Calculated properties

DFT (PBE) gives ordered PbSe0.25S0.75 in Pm-3m, #221 a ρ of 7.460 g/cc, an average nearest-neighbor distance of 3.034 angstrom, a lattice parameter a of 6.068 angstrom, an average bond length from Se to its 6 closest atoms of 3.034 angstrom and an average bond length from S to its 6 closest atoms of 3.034 angstrom.
DFT (PBEsol) predicts that C3N5Zr8 in P1, #1 has a DOS within ~0.4 eV of E_F of 0.269 states/eV per atom.
HSE06 hybrid DFT predicts that a free-standing 2D crystal of VSe2 (vanadium selenide) (remark: doubtful: this k-mesh is coarse for a metal) has a work function Φ of 4.87 eV.
r2SCAN meta-GGA predicts that the (110) surface of Mo in Im-3m (6.7 Å film) has a DOS within ~0.2 eV of E_F of 0.917 states/eV per atom.
LDA+U predicts that BaMoO8PbW in I-4, #82 has a cell volume per atom of 14.9 A^3/atom.
HSE06 hybrid DFT gives a free-standing 2D crystal of SnZrO4 (tin zirconium oxide) an ionization potential of 9.15 eV.
DFT (PBEsol) predicts that the (100) surface of BaTa2O6 (barium tantalum oxide) in Pbam, #55 (thickness t = 9.1 Å) has an ionization potential of 5.86 eV.
Measurements on ZrO2 (phase not stated) find an electron affinity of 2.07 eV. DFT (PBE) predicts that the (100) surface of ZrO2 (zirconium oxide) in P42/nmc, #137 (thickness t = 10.8 Å) has an E_vac − E_CBM of 2.27 eV.
DFT (PBEsol) gives the (11-20) surface of InAlPSb in R3m (4.2 Å film) an E_vac − E_CBM of 3.73 eV.
RPBE predicts that InGaO3 in R3c (remark: doubtful: it includes the strain energy of another functional's geometry) has a heat of formation of -1.46 eV/atom.
MACE-MPA-0 (machine-learned potential) predicts that the (11-20) surface of CuPt-ordered InGaP2 in R3m (4.0 Å film) has a surface energy of 0.55 J/m².
DFT (PBE) predicts that a free-standing 2D crystal of Br2ClCr (remark: doubtful: it includes the strain energy of another functional's geometry) has a mixing enthalpy ΔH_mix with respect to CrBr3 and CrCl3 in the same 2D structure of 3.107 meV per atom.
HSE06@PBE predicts that the (100) ordered Al0.5Ga0.5As surface in P-4m2, #115 (thickness t = 18.3 Å) has an ionization potential of 5.48 eV.
r2SCAN+rVV10 predicts that the (0001) trigonal Te surface (thickness t = 21.8 Å) (remark: doubtful: it includes the strain energy of another functional's geometry) has a surface energy of 0.60 J/m².
DFT (PBE) predicts that the (111) surface of V-Pt compound VPt3 in Pm-3m, #221 (thickness t = 6.8 Å) has an average nearest-neighbor distance of 2.705 angstrom, a slab thickness d between the centres of the outermost atoms of 4.478 angstrom and a shortest interatomic distance d_min of 2.694 angstrom.
DFT (PBEsol) gives a neutral Zn-site vacancy (V_Zn) (next to 3 Se and 1 Te) in ordered Hg0.6Zn0.4Se0.2Te0.8 in Cm, #8 (cell size N_atoms = 30) an average outward relaxation of the first-neighbor shell around the defect of 0.079 angstrom and a largest atomic shift in the host crystal of 0.351 angstrom.